Computed values

Ni4NbTa (P-3m1, no. 164)
functional: PET-OMat-S (machine-learned potential)
elastic tensor component C44: 65.16 GPa
Poisson's ratio νH in the Hill approximation: 0.334
longitudinal wave speed cL in a polycrystal: 5.354 km/s
vt (polycrystal): 2.673 km/s
Debye temperature ΘD from the average sound velocity: 380.4 K

MgHg2ZnTe4 (R3m)
functional: PBEsol
elastic tensor component C44: 12.17 GPa
Poisson's ratio νH in the Hill approximation: 0.344
longitudinal wave speed cL in a polycrystal: 3.090 km/s
vt (polycrystal): 1.506 km/s
Debye temperature ΘD from the average sound velocity: 157.7 K

InNiPd2 (P4/mmm, no. 123), in the unit cell of Pd2AuIn
functional: MACE-MPA-0 (machine-learned potential)
elastic tensor component C44: 52.73 GPa
Poisson's ratio νH in the Hill approximation: 0.291
longitudinal wave speed cL in a polycrystal: 3.671 km/s
vt (polycrystal): 1.992 km/s
Debye temperature ΘD from the average sound velocity: 256.6 K

Bi2MgO6 (P-31m, no. 162)
functional: PBEsol+D3
elastic tensor component C44: 51.32 GPa
Poisson's ratio νH in the Hill approximation: 0.312
longitudinal wave speed cL in a polycrystal: 4.708 km/s
vt (polycrystal): 2.459 km/s
Debye temperature ΘD from the average sound velocity: 349.0 K

AlNiBa2 (R3m, no. 160)
functional: r2SCAN
elastic tensor component C44: 1.58 GPa

GaRh2YSi (P4/nmm, no. 129)
functional: MACE-MPA-0 (machine-learned potential)
elastic tensor component C44: 35.83 GPa
Poisson's ratio νH in the Hill approximation: 0.370
longitudinal wave speed cL in a polycrystal: 4.847 km/s
vt (polycrystal): 2.201 km/s
Debye temperature ΘD from the average sound velocity: 285.9 K

V5CN4 (R-3m, no. 166)
functional: MACE-MPA-0 (machine-learned potential)
elastic tensor component C44: 108.4 GPa
Poisson's ratio νH in the Hill approximation: 0.357
longitudinal wave speed cL in a polycrystal: 8.116 km/s
vt (polycrystal): 3.823 km/s
Debye temperature ΘD from the average sound velocity: 624.5 K

SiSn (P63mc, no. 186)
functional: MACE-MPA-0 (machine-learned potential)
elastic tensor component C44: 25.17 GPa
Poisson's ratio νH in the Hill approximation: 0.322
calculated Vickers hardness (empirical relation): 4.038 GPa
longitudinal wave speed cL in a polycrystal: 4.783 km/s
vt (polycrystal): 2.451 km/s
Debye temperature ΘD from the average sound velocity: 271.2 K

K2MgGeS4 (I-42m)
functional: PET-MAD-S 1.6 (machine-learned potential)
elastic tensor component C44: 12.58 GPa
Poisson's ratio νH in the Hill approximation: 0.259
longitudinal wave speed cL in a polycrystal: 4.401 km/s
vt (polycrystal): 2.510 km/s
Debye temperature ΘD from the average sound velocity: 288.1 K

GaW2C (P63/mmc, no. 194)
functional: SevenNet-0 (machine-learned potential)
elastic tensor component C44: 34.61 GPa
Poisson's ratio νH in the Hill approximation: 0.382
longitudinal wave speed cL in a polycrystal: 4.326 km/s
vt (polycrystal): 1.894 km/s
Debye temperature ΘD from the average sound velocity: 267.8 K

Cu2NiFe (I-4m2, no. 119)
functional: EAM (force field)
elastic tensor component C44: 91.00 GPa
Poisson's ratio νH in the Hill approximation: 0.328
longitudinal wave speed cL in a polycrystal: 4.837 km/s
vt (polycrystal): 2.449 km/s
Debye temperature ΘD from the average sound velocity: 360.4 K

Al3Cu8CoTi4 (P4/mmm, no. 123)
functional: EAM (force field)
remark: doubtful: it relaxed to a cell whose proportions differ from the given one's by over 8%
elastic tensor component C44: 63.80 GPa
Poisson's ratio νH in the Hill approximation: 0.347
longitudinal wave speed cL in a polycrystal: 4.526 km/s
vt (polycrystal): 2.192 km/s
Debye temperature ΘD from the average sound velocity: 302.5 K